Computed values

At the hybrid DFT (HSE06) level, the (110) surface of Ag8P in I4/mmm (12.1 Å film) shows an E_vac − E_F of 4.1 eV.
According to MS0, the (100) facet of LaPd₄Sn₂ in P4₂/mnm, #136 (film thickness 12.0 Å) has an E_vac − E_F of 3.2 eV.
According to hybrid DFT (HSE06), the (0001) facet of Mg₄NiCu₂ in R-3m, #166 (film thickness 7.0 Å) has an E_vac − E_F of 3.3 eV.
At the MS-B86bl level, the (010) facet of Cu₂SnTe₃ in Imm2, #44 (film thickness 6.4 Å) shows an E_vac − E_F of 4.6 eV.
At the DFT (r2SCAN) level, the (100) facet of SrRh₂Ga₂ in I4/mmm, #139 (film thickness 8.6 Å) shows an E_vac − E_F of 3.6 eV.
According to WC, a (11-20) film of IrCu₃Al₆ (film thickness ~8 Å) has an E_vac − E_F of 4.7 eV.
According to DFT (PBEsol), the (11-20) facet of CaPtP in P6₃/mmc, #194 (film thickness 4.0 Å) has an E_vac − E_F of 4.0 eV.
At the DFT (r2SCAN) level, the (311) facet of CaTl₃ in Pm-3m, #221 (film thickness 4.3 Å) shows an E_vac − E_F of 3.6 eV.